* AlIr (No. 221), randomly distributed N interstitials, 2.8 per 100 host lattice sites, initially placed at the site picked by a machine-learned interatomic potential: LDA on PBEsol geometries (remark: the interstitials may not be on their most stable site; many interstitials left their starting site) energy change per interstitial when started instead from the DFT-search site -0.03 eV